[r2SCAN] YAl2BN4 (space group P2/m): mean atomic volume = 9.7 Å^3/atom
[HLE17] NaTbO2 (space group R-3m): magnetization M = 1.50 μB per atom
[EAM (force field)] W3Ta2 (space group R-3m): mean atomic volume = 16.6 Å^3/atom
[PET-OMAD-S (machine-learned potential)] Ni3CoMgO8 (space group R-3m), biaxially strained by -3% in the (11-20) plane: mean atomic volume = 9.6 Å^3/atom
[PBEsol] Rh4CoSrP2 (space group Immm): mean atomic volume = 14.8 Å^3/atom
[r2SCAN] Ir4Mg2SrSi4 (space group I-42m), at 5 gigapascals: a-axis lattice constant = 6.904 Å, cell length c = 8.010 Å, density ρ = 8.850 g/cc, average nearest-neighbor distance = 2.434 Å
[rMS-RPBEl] NbVReMoB4 (space group Amm2): density of electronic states g(E) within roughly 0.4 eV on either side of the Fermi level = 0.421 states/eV per atom
[r2SCAN] Ga3LaMg4 (space group P4/mmm): mean atomic volume = 22.5 Å^3/atom
[PBEsol] Ni3Cu2Ga (space group Cmmm), +2% uniaxial strain along [001]: mean atomic volume = 11.1 Å^3/atom
[r2SCAN] CuZn3Au12 (space group Im-3m), biaxially strained by -1.2% in the (001) plane: density ρ = 16.50 g/cc, average nearest-neighbor distance = 2.823 Å, min. Cu–1NN distance = 2.824 Å, maximum first-shell Cu–neighbour separation r_max = 2.864 Å, lattice strain Δd/d_0 of the (001) planes = 2.039 %
[optPBE-vdW] Y3Mg2 (space group P4/mmm): computed E_g = 0.00 eV
[r²SCAN+rVV10] GaRu3C (space group Pm-3m): mean atomic volume = 12.7 Å^3/atom
[HSE06] Mg4SiGeO8 (space group F-43m), biaxially strained by +1.5% in the (001) plane: computed smallest direct gap = 5.819 eV, strain energy = 4.368 meV per atom, ⟨σ_∥⟩ (tension positive) = 4.887 GPa
[r2SCAN] Co21Mn2B6 (space group Fm-3m), at 3 gigapascals: density of electronic states g(E) within roughly 0.4 eV on either side of the Fermi level = 0.924 states/eV per atom, spin polarization P close to the Fermi level = -53.00 %, maximum atom-resolved spin moment = 3.493 μ_B
[LAK] MoMgBa2O6 (space group Fm-3m) (remark: doubtful: it includes the strain energy of another functional's geometry): ΔH_f = -2.94 eV per atom
[HSE06+D3] COTe (space group R3m), +2% uniaxial strain along [11-20]: mean atomic volume = 30.6 Å^3/atom